bare TiN(100) slab, reaction C8H17S* → C8H16 + SH* at a full inhibitor layer of 1-octanethiol (bound by OctSH → C8H17S* + ½ H2; 5.6 per nm²), supercell area of 1.78 nm²
functional: r²SCAN+rVV10
bond distance of the new H-S bond in the final state: 1.35 Å

amorphous SiO2 with 4.1 OH per nm², reaction O-[C3H9Si]* + Mn(iPr-amd)2 → O-Mn(iPr-amd)* + [C3H9Si]iPr-amd (Mn(iPr-amd)2 = bis(N,N'-diisopropylacetamidinato)manganese) at a full inhibitor layer of (dimethylamino)trimethylsilane (bound by SiMe3(NMe2) + H* → SiC3H9* + C2H7N; 2.8 per nm²), less one molecule per cell,, 1.45 nm² cell, gas at 10 Pa
functional: transition-state theory on r²SCAN+rVV10
remark: not checked against measurements; a higher saddle may lie on the way; an unconfirmed saddle; crowded by its periodic images; one patch of a glass that a learned potential made; the slab has a lower form; with estimated vibrations
log10(A / s⁻¹) for the reaction from the adsorbed state at 250 °C: 10.3
log10 of the forward rate constant from the adsorbed state (s⁻¹) at 250 °C: -18.1

amorphous HfO₂ surface bearing 6.7 OH groups per nm², reaction HfCp(NMe2)3 → HfCp(NMe2)3* (between the inhibitors; HfCp(NMe2)3 = (cyclopentadienyl)tris(dimethylamido)hafnium) at a full inhibitor layer of 1,3-dimethylimidazol-2-ylidene (bound by IMe + H* → C5H9N2*; 0.8 per nm²), A = 1.19 nm², P = 10 Pa
functional: transition-state theory on optB88-vdW//r²SCAN+rVV10
remark: not checked against measurements; from a constrained structure, not a true saddle; one patch of a glass that a learned potential made; the product can fall back, so it assumes a further step that takes 1 s; the top may be a constrained point on the way into the layer; with estimated vibrations
common logarithm of the net per-site reaction rate in s⁻¹ at 150 °C, competition from other reactions ignored: 2.8
common logarithm of the net per-site reaction rate in s⁻¹ at 250 °C, competition from other reactions ignored: -1.3
common logarithm of the net per-site reaction rate in s⁻¹ at 350 °C, competition from other reactions ignored: -4.2

Cu(111) (clean surface), reaction Ru(tmm)(CO)3 → Ru(tmm)(CO)2* + CO* (Ru(tmm)(CO)3 = tricarbonyl(trimethylenemethane)ruthenium) at a full inhibitor layer of 1-hexene (bound by BuCHCH2 → C6H11* + ½ H2; 2.7 per nm²), supercell area of 1.48 nm²
functional: rev-vdW-DF2//r²SCAN+rVV10
remark: not checked against measurements; the inhibitors move aside, over an unknown barrier; the top may be a constrained point on the way into the layer
energy of the transition state with respect to the separated reactants: 0.48 eV
shift of the transition-state energy by the inhibitor, inhibited less uninhibited surface, each at its best site: 0.52 eV

Ru(0001) (clean surface), reaction C2F3O2* → C2F3O* + O* at a full inhibitor layer of CF3COOH (bound by CF3COOH → C2O2F3* + ½ H2; 6.3 per nm²), supercell area of 1.57 nm²
functional: transition-state theory on r²SCAN+rVV10
remark: this method missed its lab check on layers' densities and losses; faster ways of decomposing weren't searched; the loss may only thin the layer; the product can fall back, so it assumes a further step that takes 1 s; the products may lie far above their lowest places; with estimated vibrations
common logarithm of the net per-site reaction rate in s⁻¹ at 150 °C, competition from other reactions ignored: -9.9
common logarithm of the net per-site reaction rate in s⁻¹ at 250 °C, competition from other reactions ignored: -8.0
common logarithm of the net per-site reaction rate in s⁻¹ at 350 °C, competition from other reactions ignored: -6.8

W(110) (clean surface), tris(acetylacetonato)ruthenium adsorbed, supercell area of 1.48 nm²
functional: rev-vdW-DF2//r²SCAN+rVV10
remark: this method missed its lab check on desorption; crowded by its periodic images; the adsorbed molecule has a nearly broken bond
energy of molecular adsorption, with negative values meaning bound: -6.98 eV

a-MoO₃ surface (4.1 OH nm⁻²) representing the native oxide of molybdenum, reaction Hf(NMe2)4 → Hf(NMe2)3* + NMe2* (Hf(NMe2)4 = tetrakis(dimethylamido)hafnium) at a full inhibitor layer of pyridine (bound by pyridine → C5H4N* + H*; 2.0 per nm²), A = 1.46 nm², P = 10 Pa
functional: transition-state theory on rev-vdW-DF2//r²SCAN+rVV10
remark: not checked against measurements; a surface atom is drawn up, over an unknown barrier; from a constrained structure, not a true saddle; its electronic state is in doubt; one patch of a glass that a learned potential made; with estimated vibrations
log10 of the forward rate constant from the adsorbed state (s⁻¹) at 250 °C: 8.7

bare cubic TaN(100), distorted, reaction hexyne → C6H9* + H* (by C-H scission, with the H going to the surface's N; hexyne = 3-hexyne), supercell area of 1.54 nm²
functional: optB88-vdW//r²SCAN+rVV10
remark: r2SCAN+rVV10 missed its lab check on barriers; a structure isn't fully relaxed; its electronic state is in doubt; the ideal slab's distortion is peculiar to this cell
activation barrier relative to the adsorbed state: 1.55 eV
energy of the transition state with respect to the separated reactants: -0.69 eV

Si-H/NH-terminated β-Si₃N₄(0001) (6.0 and 6.0 nm⁻², respectively), reaction Si-H* + MoF6 → Si-F* + MoHF5, A = 1.50 nm², P = 10 Pa
functional: transition-state theory on rev-vdW-DF2//r²SCAN+rVV10
remark: this method missed its lab check on sticking probabilities; includes a rearrangement of the surface; the adsorbed molecule has a nearly broken bond
common logarithm of the net per-site reaction rate in s⁻¹ at 150 °C, competition from other reactions ignored: -7.3
common logarithm of the net per-site reaction rate in s⁻¹ at 250 °C, competition from other reactions ignored: -5.4
common logarithm of the net per-site reaction rate in s⁻¹ at 350 °C, competition from other reactions ignored: -4.5
common logarithm of the net per-site reaction rate in s⁻¹ at 450 °C, competition from other reactions ignored: -3.9

dimerized Si(100)-(2×1) surface saturated with one H atom per dimer atom, reaction C4H10O3P* + H2 → BuPO3H2 + H* at a full inhibitor layer of butylphosphonic acid (bound by BuPO3H2 + H* → PC4H10O3* + H2; 5.1 per nm²), supercell area of 1.18 nm²
functional: r²SCAN+rVV10
remark: this method missed its lab check on layers' densities and losses; from a constrained structure, not a true saddle
activation barrier relative to the adsorbed state: 2.69 eV
energy of the transition state with respect to the separated reactants: 2.65 eV

Mo(110) (clean surface), reaction Si(OH)(OtBu)3 → Si(OH)(OtBu)2* + OtBu* (Si(OH)(OtBu)3 = tris(tert-butoxy)(hydroxy)silane) at a full inhibitor layer of aniline (bound by aniline → C6H6N* + ½ H2; 2.6 per nm²), A = 1.54 nm², P = 10 Pa
functional: transition-state theory on optB88-vdW//r²SCAN+rVV10
remark: not checked against measurements; from a constrained structure, not a true saddle; the final products' energy is unknown; with estimated vibrations
common logarithm of the net per-site reaction rate in s⁻¹ at 150 °C, competition from other reactions ignored: -48.5
common logarithm of the net per-site reaction rate in s⁻¹ at 250 °C, competition from other reactions ignored: -40.0
common logarithm of the net per-site reaction rate in s⁻¹ at 350 °C, competition from other reactions ignored: -34.2